First-principles data

compound  system  method  remark  shortest axis of the pseudocubic unit cell [angstrom]  intermediate-length cell edge in the pseudocubic setting [angstrom]  length of the longest pseudocubic cell edge [angstrom]
monoclinic (P21/c) ZrO2 with Si on 3.12% of the cation sites and Ce on 3.12% of the cation sites  stress-free, one quasi-random Zr30SiCeO64 cell  r2SCAN meta-GGA  not checked against measurements  5.185  5.192  5.377
aluminum and tantalum co-doped ZrO2, antipolar orthorhombic phase (Pbca), at 6.25% and 6.25% of cation sites, respectively  Zr28Al2Ta2O64 SQS supercell, one configuration, matched to the polar phase's (001) plane at -2% biaxial strain, own lowest-energy orientation  DFT (PBEsol)  not checked against measurements  4.912  5.152  5.215